DFT results

bare amorphous InGaZnO4 substrate, surface O atom (bonded to Zn and 2 Ga; 0.9 Å below the surface's top heavy atom) by r2SCAN on r2SCAN+rVV10 geometries (remark: one small patch, and a learned potential made the glass) => Bader effective charge of oxygen in the ground state -1.25 e, Bader charge of O with the core hole (hole charge included) -0.75 e
alpha-quartz SiO2 (space group P3221), Y on Si's site, charge -1 by r2SCAN meta-GGA => q_Bader(O) for one atom 3.9 Å from the defect center -1.61 e
beta-gallium oxide (space group C2/m, No. 12), (N_O–N_O) defect complex, 0 charge state, on the oxygen site with 3 gallium neighbors between 1.84 and 1.94 Å by r2SCAN meta-GGA => average Bader charge of 2 O atoms 5.1 Å from the defect center -1.31 e
(-111)-oriented monoclinic HfO2 after surface hydroxylation (2.3 × 10¹⁴ terminal and 2.3 × 10¹⁴ bridging OH groups/cm²), surface O atom (bonded to H and Hf, and to Ru of the adsorbate; 0.1 Å above the adsorbate-free surface's top heavy atom) beside the adsorbed product of the step O-H* + Ru(EtCp)(dmpd) → O-Ru(EtCp)* + Hdmpd (dmpd = 2,4-dimethylpentadienyl), at a coverage of 0.76/nm² by r2SCAN on r2SCAN+rVV10 geometries (remark: the product may have lower forms) => Bader effective charge of oxygen in the ground state -1.22 e, Bader charge of O with the core hole (hole charge included) -0.89 e
m-zirconia, Te_O, charge 0, on the O site with 3 Zr at 2.05 to 2.16 Å, atom: O with 4 Zr at 2.05 to 2.28 Å, 4.4 Å from the defect by r2SCAN meta-GGA => ground-state partial charge on oxygen from Bader analysis -1.33 e, change in O Bader charge relative to the perfect crystal 0.03 e
rutile tin dioxide (space group P42/mnm, No. 136), Ag_Sn, charge +1, atom: O with 1 Ag at 2.03 Å and 2 Sn at 2.08 to 2.10 Å, 2.0 Å from the defect by r2SCAN meta-GGA => ground-state partial charge on oxygen from Bader analysis -1.05 e
F-terminated Si(100)-(2×1) (one F per dimer atom), O atom (in CO; bonded to C) of reacted CO (inserted into a surface Si-Si bond), at a coverage of 0.85/nm² by r2SCAN on r2SCAN+rVV10 geometries (remark: other products may be lower) => Bader effective charge of oxygen in the ground state -1.04 e
zinc oxide, (Ag_Zn–S_O) defect complex, q = +3 by r2SCAN meta-GGA => q_Bader(O) for one atom 3.9 Å from the defect center -1.25 e, q_Bader(Zn) for one atom 4.0 Å from the defect center 1.28 e
am-Al2O3 with a surface OH concentration of 7.2 per nm², surface O atom (bonded to H and 2 Al, and to Hf of the adsorbate; donating an H bond to O; 1.5 Å below the adsorbate-free surface's top heavy atom) beside intact adsorbed Hf(OMe)4, at a coverage of 0.90/nm² by r2SCAN on r2SCAN+rVV10 geometries (remark: one small patch, and a learned potential made the glass; the surface is metastable, as it has a lower form; partly dissociated, with a bond stretched by over 18%; a bond of the surface opens) => Bader effective charge of oxygen in the ground state -1.49 e, Bader charge of O with the core hole (hole charge included) -0.99 e
clean Cu(111) surface, O atom (bonded to C and Si, and to Cu of the surface; one of 2 alike) of intact adsorbed Si(nPr)(OMe)3, at a coverage of 0.67/nm² by r2SCAN on r2SCAN+rVV10 geometries => Bader effective charge of oxygen in the ground state -1.38 e, Bader charge of O with the core hole (hole charge included) -0.82 e, core-hole-induced increase in the adsorbate's Bader electron count (overestimates CT) 0.30
titanium disilicide (space group Cmcm, No. 63), O at a vacancy trap on the Si sublattice, lowest-energy Si site, O coordinated by 1 Si and 2 Ti by r2SCAN meta-GGA => q_Bader(O) -1.48 e, Bader atomic volume of oxygen 11.6 Å³
Ru(0001), with a quarter layer of O in hcp hollows (2×2), O atom (in CO; bonded to C) of reacted Cr(CO)6 (split into C5CrO5 (on Ru) and CO (on Ru)), coverage 0.99 per nm² by r2SCAN on r2SCAN+rVV10 geometries (remark: other products may be lower) => Bader effective charge of oxygen in the ground state -1.13 e, Bader charge of O with the core hole (hole charge included) -0.72 e, core-hole-induced increase in the adsorbate's Bader electron count (overestimates CT) 0.97
anatase TiO2 (space group I41/amd), Ge on Ti's site, charge 0, atom: O with 1 Ge at 1.89 Å and 2 Ti at 1.92 to 2.03 Å, 1.9 Å from the defect by r2SCAN meta-GGA => ground-state partial charge on oxygen from Bader analysis -1.21 e, change in O Bader charge relative to the perfect crystal -0.04 e
p(2×2)-O/Ir(111) (0.25 ML, fcc hollow), surface O atom (bonded to 3 Ir, and to Mg of the adsorbate; 0.1 Å above the adsorbate-free surface's top heavy atom) beside intact adsorbed MgCp2, at a coverage of 0.98/nm² by r2SCAN on r2SCAN+rVV10 geometries (remark: partly dissociated, with a bond stretched by over 18%) => Bader effective charge of oxygen in the ground state -1.01 e, Bader charge of O with the core hole (hole charge included) -0.74 e
clean CoSi2(111) surface with Si–Co–Si trilayer termination, O atom (bonded to C; one of 3 alike) of intact adsorbed Co(CO)3(NO), at a coverage of 0.91/nm² by r2SCAN on r2SCAN+rVV10 geometries (remark: at best metastable, as a reacted form is lower) => Bader effective charge of oxygen in the ground state -1.14 e, Bader charge of O with the core hole (hole charge included) -0.72 e, core-hole-induced increase in the adsorbate's Bader electron count (overestimates CT) 0.75, range of initial-state O 1s core-level shifts among like atoms (max − min) 0.07 eV
beta-silicon nitride, (O_N–O_i) defect complex, charge -1, on the N site with 3 Si at 1.73 Å, atom: O with 2 Si at 1.61 to 1.93 Å, part of the defect by r2SCAN meta-GGA => ground-state partial charge on oxygen from Bader analysis -1.62 e
monoclinic ZrO2(010) between TiN(001) electrodes with 5.5 more O per nm², O atom (bonded to 3 Zr at 2.08 to 2.16 Å; 4.2 Å into the monoclinic ZrO2(010) from the electrode's outer plane) in a stack by r2SCAN meta-GGA (remark: one small model of the interface) => Bader atomic charge Q_B(O) in the electronic ground state -1.31 e, electron gain on the core-hole atom in bands within about 1 eV of the Fermi level 0.00
hafnium silicate (space group I41/amd, No. 141), Sb_Hf, q = -1 by r2SCAN meta-GGA => average Bader charge of 4 O atoms 2.2 Å from the defect center -1.49 e, average Bader charge of 4 O atoms 2.4 Å from the defect center -1.49 e, average Bader charge of 2 Si atoms 3.0 Å from the defect center 3.19 e, average Bader charge of 4 Hf atoms 3.6 Å from the defect center 2.73 e, q_Bader(Si) for one atom 3.7 Å from the defect center 3.18 e
purple plague (space group Fm-3m, No. 225), O at a vacancy trap on the Al sublattice, O adjacent to 3 Al, after one Au hops from its regular site into the Al vacancy by r2SCAN meta-GGA => q_Bader(O) -1.76 e, Bader atomic volume of oxygen 15.4 Å³
OH/H2O-terminated GaN(0001) (3:1, one adsorbate on each top Ga atom), O atom (in ClMoO2; bonded to Mo; accepting an H bond from O; one of 2 alike) of the adsorbed product of the step O-H* + MoO2Cl2 → O-MoO2Cl* + HCl, at a coverage of 0.95/nm² by r2SCAN on r2SCAN+rVV10 geometries (remark: the slab has an unscreened polarization field; the surface is metastable, as it has a lower form; the product may have lower forms) => Bader effective charge of oxygen in the ground state -0.87 e, Bader charge of O with the core hole (hole charge included) -0.57 e, core-hole-induced increase in the adsorbate's Bader electron count (overestimates CT) 0.35
bare RuAl(110), O atom (bonded to N, and to Ru of the surface) of intact adsorbed N2O, coverage 1.00 per nm² by r2SCAN on r2SCAN+rVV10 geometries (remark: at best metastable, as a reacted form is lower) => Bader effective charge of oxygen in the ground state -0.59 e, Bader charge of O with the core hole (hole charge included) -0.45 e, core-hole-induced increase in the adsorbate's Bader electron count (overestimates CT) 0.81
TiN(001)/a-HfO2/TiN(001) stack, added O atom (bonded to 4 Ti at 1.89 to 1.90 Å; 3.2 Å into the electrode from the electrode's outer plane) at interstitial O (3.2 Å into the electrode from the electrode's outer plane) in a stack by r2SCAN meta-GGA (remark: one small model of the interface; the stack has a lower, rebuilt form) => Bader atomic charge Q_B(O) in the electronic ground state -1.15 e
TiN(111)/o-Hf0.5Zr0.5O2/TiN(111) capacitor with 5.6 excess O atoms/nm², O atom (bonded to 3 Ti at 2.10 to 2.40 Å and 2 Zr at 2.17 to 2.32 Å; 2.9 Å from the defect's centre; 1.5 Å outside the electrode's outer plane that the polarization points away from) at F on O's site (1.3 Å outside the electrode's outer plane that the polarization points away from) in a stack by r2SCAN meta-GGA (remark: one small model of the interface; the oxide has a head-to-head domain wall) => Bader atomic charge Q_B(O) in the electronic ground state -1.41 e
alpha-quartz germanium dioxide, B_Ge, charge -1, atom: O with 1 B at 1.48 Å and 1 Ge at 1.72 Å, 1.5 Å from the defect by r2SCAN meta-GGA => ground-state partial charge on oxygen from Bader analysis -1.38 e, change in O Bader charge relative to the perfect crystal -0.12 e